Simulation summary

At the PBEsol level, the (001) surface of monoclinic ZrO2 (P21/c) (10.6 Å film) shows a calculated VBM–CBM gap of 3.88 eV. As measured, bulk ZrO2 (monoclinic, P21/c) has a band gap of 5.83 eV (direct).

According to PBE+U, HfTi₃O₈ (P2/m) has a calculated largest eigenvalue gap in the neighborhood of the Fermi level of 2.143 eV and a calculated HOMO-LUMO energy gap ΔE_HL of 2.143 eV.

At the PBE0@PBE level, the HfZr₄O₁₀ (101) surface (I4/m) (8.5 Å thick layer) shows a calculated E_g (direct) of 6.687 eV.

According to r2SCAN, the (110) surface of Fe5Co4Ni (P4/mmm) (7.9 Å film) (remark: doubtful: it includes the strain energy of another functional's geometry) has a γ_surf of 2.42 J/m².

At the PBE level, the (001) surface of orthorhombic NiGe (Pnma) (5.8 Å film) shows a work function φ of 4.36 eV.

According to PBE, YScV₂Si₄S₄ (I4mm) (remark: doubtful: it includes the strain energy of another functional's geometry) has a formation energy of -0.82 eV/atom.

At the PBEsol level, Ag2CuSn (Pmn21) shows a lattice constant a of 4.605 Å, a unit cell dimension b of 4.978 Å, a c lattice constant of 5.857 Å, a ρ_calc of 9.845 g/cm3, an average nearest-neighbor distance ⟨d_NN⟩ of 2.807 Å and a minimum interatomic distance of 2.800 Å.

At the r²SCAN0 level, YScInN3 (P2/m) shows a calculated VBM–CBM gap of 3.19 eV.

According to LDA, the TiMo (100) surface (Cmmm) (9.5 Å thick layer) has a DOS within ~0.2 eV of E_F of 1.352 states/eV per atom.

At the PBE level, the scheelite-type HfGeO₄ (001) surface (8.0 Å thick layer) shows an EA of 4.02 eV.

At the PBEsol level, the Cd₃Se₂Te (112̄0) surface (P3m1) (6.6 Å thick layer) shows an average nearest-neighbor distance ⟨d_NN⟩ of 2.625 Å, a separation of the film's two opposite outermost atomic planes of 5.071 Å and a minimum interatomic distance of 2.575 Å.

At the PBEsol level, the TiPtSi₂ (100) surface (Pmn2₁) (4.0 Å thick layer) shows an average nearest-neighbor distance ⟨d_NN⟩ of 2.443 Å, a separation of the film's two opposite outermost atomic planes of 2.266 Å and a minimum interatomic distance of 2.406 Å.

At the PW91 level, the Ga₂Cu (110) surface (Fm3̄m) (10.2 Å thick layer) shows a calculated VBM–CBM gap of 0.00 eV.

According to LAK, Lu₂NbVO₈ (I4̄) has a calculated largest eigenvalue gap in the neighborhood of the Fermi level of 3.202 eV and a calculated HOMO-LUMO energy gap ΔE_HL of 3.202 eV.

According to MACE-MPA-0 (machine-learned potential), the Ta₂NbSi₆ (001) surface (C222) (6.6 Å thick layer) has a γ_surf of 1.95 J/m².

At the PW91 level, the L12 Au₃Li (111) surface (4.6 Å thick layer) shows a work function φ of 4.81 eV.

According to PW91, Br substituting for Se in BiCuSeO (P4/nmm) (1 in 8) (remark: doubtful: it includes the strain energy of another functional's geometry) has a substitutional energy of 0.07 eV.

According to PET-MAD-S 1.6+D3(BJ) (machine-learned potential), SnGeSb4Te8 (Cm) has a Voigt–Reuss–Hill shear modulus of 17.19 GPa and a Young's modulus (Voigt–Reuss–Hill average) of 43.63 GPa.

At the MS2 level, Mo substituting for Nb (Mo_Nb) in HfTaNbC₃ (I4mm) (substituted fraction x = 1/5) (remark: doubtful: it includes the strain energy of another functional's geometry) shows a substitutional energy of 1.41 eV.

At the r²SCAN+D3(BJ)-ATM level, the Li₂VAlO₄ (100) surface (Pmmn) (10.1 Å thick layer) shows a maximum spin magnetic moment on a single atom of 1.454 μB.

According to PBE, In₆AlGaN₈ (Cm) has a mean atomic volume of 14.7 Å3/atom.

According to Stillinger-Weber (force field), Zn₄Se₂TeS (I4̄2m) has a K_0 of 76 GPa.

At the HSE06 level, La substituting for Ca (6-fold site) in Ca3AsSb (Pmm2) (under -1% of biaxial strain in the (001) plane (on the ordered crystal's own axes), 8.33% La) shows a calculated largest eigenvalue gap in the neighborhood of the Fermi level of 0.658 eV, a calculated HOMO-LUMO energy gap ΔE_HL of 0.000 eV, a total magnetic moment per cell of 1 μB and a maximum spin magnetic moment on a single atom of 0.057 μB.

At the LDA level, the C49-TiSi₂ (001) surface (5.4 Å thick layer) shows a DOS within ~0.2 eV of E_F of 0.494 states/eV per atom.